Computed values

BeSrSi (space group Pnma, #62)
functional: DFT (LDA)
N(E) within ~0.4 eV of E_F: 0.241 states/eV per atom

GaAlCo4Fe2 (space group P4/nmm, #129)
functional: MS-PBEl
N(E) within ~0.4 eV of E_F: 0.319 states/eV per atom
DOS spin polarization near E_F: 34.67 %
largest single-site spin moment (m_max): 2.816 μB

MnCdZn2 (space group I4/mmm)
functional: DFT-r2SCAN
N(E) within ~0.4 eV of E_F: 0.377 states/eV per atom
largest single-site spin moment (m_max): 4.024 μB
local orbital moment on the most magnetic species: 0.010 μB

SnTiHf2Te6S2 (space group P2/m, #10)
functional: r²SCAN+rVV10
N(E) within ~0.4 eV of E_F: 0.304 states/eV per atom

FePd8 (space group I4/mmm), no spin
functional: DFT-r2SCAN
N(E) within ~0.4 eV of E_F: 1.792 states/eV per atom
ΔE relative to the FM-initialized calculation: 2631 meV per Fe atom

MoW3Se4Te4 (space group Pm, #6), +3% equibiaxial strain in (001), other strain components zero
functional: r²SCAN+rVV10
N(E) within ~0.4 eV of E_F: 0.276 states/eV per atom

NbWSe5 (space group P21/m)
functional: DFT (LDA)
N(E) within ~0.4 eV of E_F: 0.215 states/eV per atom

BaSbTe2F (space group P21/c, #14), fixed BaSbSe2F cell
functional: r²SCAN+D3(BJ)
N(E) within ~0.4 eV of E_F: 0.229 states/eV per atom